Computed values

Compound	Symmetry	Method	Result
RbIn<sub>4</sub>	I4/mmm	r2SCAN meta-GGA	electronic density of states at the Fermi level N(E<sub>F</sub>) 0.28 per eV per atom
Ni2In-type Rb<sub>2</sub>S	-	r2SCAN+rVV10	NN Rb–S separation 3.18 Å; NN Rb–Rb separation 3.62 Å
Ca<sub>5</sub>Ni<sub>9</sub>P<sub>7</sub>	P-6	r2SCAN meta-GGA	optical reflectivity R at 450 nm 41 %; optical reflectivity R at 550 nm 45 %; optical reflectivity R at 633 nm 43 %; optical reflectivity R at 650 nm 43 %
Ru<sub>2</sub>GaB<sub>2</sub>	I4/mmm	r2SCAN meta-GGA	NN B–B separation 2.06 Å; NN Ru–B separation 2.17 Å; NN Ru–Ga separation 2.59 Å
C<sub>2</sub>H<sub>3</sub>Cl<sub>3</sub>GaN	Pnma	r2SCAN+rVV10 shifted to the HSE06 gap	refractive index at 589 nm for light polarized along a 1.67; refractive index n along [010] at λ = 589 nm 1.62; refractive index for 589 nm light polarised parallel to the c-axis 1.64
CsRb2ZnH5	I4/mcm	r2SCAN meta-GGA	m<sub>h</sub>* (ab plane) 1.5 m0; m*<sub>h</sub>,∥c 0.57 m0
TlAg2CaF8	P2/m	r2SCAN meta-GGA	average on-site plus induced spin moment μ<sub>s</sub> per Ag 0.50 μ_B
(NH<sub>4</sub>)<sub>2</sub>ZnF<sub>4</sub>	P2<sub>1</sub>/c	r2SCAN+rVV10	m*<sub>h</sub>,∥c 0.87 m0; hole effective mass along the b axis 0.89 m0
CsSrAsBr<sub>6</sub>	P312	HSE06 hybrid DFT	calculated electronic band gap 3.97 eV
YNiGa<sub>5</sub>	P4/mmm	r2SCAN meta-GGA	wavelength of the reflectance dip 700 nm; R<sub>min</sub> at the reflectivity dip 58 %
Ti<sub>6</sub>VRh<sub>5</sub>	Immm	r2SCAN meta-GGA	unscreened free-electron (Drude) plasma energy 3.63 eV; minimum Drude plasma frequency over polarization directions 2.75 eV; lowest volume plasmon energy E<sub>p</sub> 10.58 eV; −Re(ε)/Im(ε) at a wavelength of 633 nm 0.34; percentage of solar radiation absorbed by an opaque slab 38 %; T<sub>vis</sub> of a 10 nm film 23 %
KSrCrO4	Pnma	r2SCAN+U	energy separation between the spin-up and spin-down valence band maxima 2.41 eV; opposite-spin conduction band edge above the CBM 0.86 eV
Ba<sub>3</sub>Sb<sub>2</sub>O	Pbam	r2SCAN+rVV10	Bader volume averaged over Ba sites 29.0 Å³; Bader volume averaged over Sb sites 47.2 Å³; Bader volume averaged over O sites 19.4 Å³
KMnBrCl<sub>2</sub>	P4/mmm	r2SCAN+U+rVV10	spacing between the uppermost valence band and the next one of like spin 0.00 eV
La<sub>3</sub>NiGaS<sub>7</sub>	P6<sub>3</sub>	r2SCAN meta-GGA	average volume per atom 22.7 Å³/atom
CrPd3Au2	Cmmm	r2SCAN meta-GGA	E<sub>f</sub> -0.16 eV atom⁻¹